First-principles data

[rSCAN] CaSn2Se3 [P-3m1]: heat of formation = -1.01 eV per atom
[BEEF-vdW] CuPdSn2S6 [Cm] (remark: doubtful: it includes the strain energy of another functional's geometry): heat of formation = -0.30 eV per atom
[optB88-vdW] LuNb2Al4 [I4/mmm]: heat of formation = -0.42 eV per atom
[r²SCAN] Al2SbAs [P-6m2]: heat of formation = -0.11 eV per atom
[r²SCAN+SOC] Ta4Ga3Al [Pmm2]: heat of formation = -0.27 eV per atom
[r²SCAN] SrBaSb [I4/mmm]: heat of formation = -1.03 eV per atom
[N12] Ni5Te8 [C2/m] (remark: doubtful: it includes the strain energy of another functional's geometry): heat of formation = -0.28 eV per atom
[r²SCAN] TiFe6Ge6 [Immm]: heat of formation = -0.14 eV per atom
[PET-MAD-S 1.6 (machine-learned potential)] NaF5 [I41/amd]: heat of formation = -0.84 eV per atom
[PET-MAD-S 1.6 (machine-learned potential)] AgSbF4 [Pmn21] (remark: doubtful: it relaxed to a cell whose proportions differ from the given one's by over 8%): heat of formation = -2.00 eV per atom
[rev-vdW-DF2] SnSi3O6 [R3], R3 order with 50% unlike pairs: heat of formation = -2.06 eV per atom
[HSE] KLiMnO2 [C2/m], spins ferromagnetic: heat of formation = -1.68 eV per atom
[MACE-MPA-0+D3(BJ) (machine-learned potential)] GaBr2I [C2/m]: heat of formation = -0.96 eV per atom
[GGA-PBEsol] PbRuO3 [P63/mmc]: heat of formation = -1.03 eV per atom
[r²SCAN] nickel digermanide [Fm-3m]: heat of formation = -0.12 eV per atom
[PET-MAD-S 1.6 (machine-learned potential)] GeCSn6 [Cmm2]: heat of formation = 0.52 eV per atom
[HSE] Tl4HClBr2 [P2/m] (remark: doubtful: it includes the strain energy of another functional's geometry): heat of formation = -0.58 eV per atom
[DFT-LDA] NbPtSTe3 [P3m1] (remark: doubtful: it includes the strain energy of another functional's geometry): heat of formation = -0.43 eV per atom
[r²SCAN] RhCo5Ni4 [P3m1]: heat of formation = 0.02 eV per atom
[HSE] ZnOsPd6 [P4/mmm] (remark: doubtful: it includes the strain energy of another functional's geometry): heat of formation = -0.09 eV per atom
[HSE] Pb2Se3 [C2/c] (remark: doubtful: it includes the strain energy of another functional's geometry): heat of formation = -0.38 eV per atom
[RPA@r²SCAN] ScInSe2 [R3m]: heat of formation = -1.35 eV per atom
[MACE-MPA-0 (machine-learned potential)] Pd4In3 [I4/mmm]: heat of formation = -0.41 eV per atom
[r²SCAN+rVV10] Pb3Ge7 [I-4m2] (remark: doubtful: it includes the strain energy of another functional's geometry): heat of formation = 0.18 eV per atom